First-principles data

orthorhombic SnSi11 (space group C222), neutral Sn-on-Si antisite defect (Sn(Si)) (site 5 of 5), 24-atom supercell, Sn-rich conditions
functional: AM05
formation energy: 0.72 eV

trigonal Se (space group P3_121), Be substitutional (Be(Se)), 11.1% Be doping
functional: PBEsol+D3(BJ)
calculated gap between the highest occupied and lowest unoccupied levels: 0.000 eV

tetragonal SnGeSi (space group I-4m2), neutral vacancy on the Ge sublattice (V(Ge)), relative to the pure elements, supercell of 30 atoms
functional: DFT (LDA)
remark: doubtful: it includes the strain energy of another functional's geometry
formation energy: 2.74 eV

hexagonal CdSe
functional: DFT-r2SCAN
a: 4.343 Å
c lattice constant: 7.083 Å
ρ: 5.492 g/cm³
mean nearest-neighbour distance: 2.657 Å
minimum distance between any two atoms: 2.657 Å
experiment: a = 6.05 Å, density = 5.63 g/cm³ (wurtzite)

monoclinic SnTaNbO6 (space group Cm), (010)-oriented surface, thickness t = 5.8 Å
functional: HSEsol
calculated minimum direct band gap: 3.912 eV

ordered ZrSe1.5Te0.5, neutral vacancy on the Se sublattice (V(Se)) (site 3 of 3) in a sheet, relative to the pure elements, supercell of 24 atoms
functional: PET-OMat-S (machine-learned potential)
formation energy: 2.29 eV

tetragonal RaSr2F6 (space group I4/mmm)
functional: r2SCAN+rVV10
E_form: -4.20 eV per atom

triclinic NaInSb (space group P1)
functional: DFT-HSE06
calculated largest energy gap near the Fermi level: 0.296 eV
calculated gap between the highest occupied and lowest unoccupied levels: 0.296 eV